Simulation summary

ZrAl₂BaO₆ (space group P4/mmm), at p = 2.5 GPa
functional: PBEsol
cell volume per atom: 10.3 Å³ per atom

CoYGe (space group Pnma)
functional: PBE
cell volume per atom: 17.5 Å³ per atom

Pb4S2SeTe (space group P2/m)
functional: optB88-vdW
cell volume per atom: 30.1 Å³ per atom

VNbSi₂ (space group Pmmm)
functional: r2SCAN
cell volume per atom: 14.3 Å³ per atom